Calculated properties

At the HSE06-D3(BJ)//r²SCAN+rVV10 level, the reaction ZrH3* + F* + H2(g) → ZrH4* + HF(g) at a top Zr atom (originally bonded to 6 F; already out on the surface, 6.4 Å from its lattice site) on fluorinated m-ZrO2(-111) with 18.0 F/nm² (with surface reconstruction, 1.33 nm² surface cell) (remark: not checked against measurements; includes a rearrangement of the surface; the surface has many rebuilt forms, and lower ones may exist; the surface is metastable, as it has a lower form) shows a ligand uptake energy (negative = exothermic) of 1.91 eV.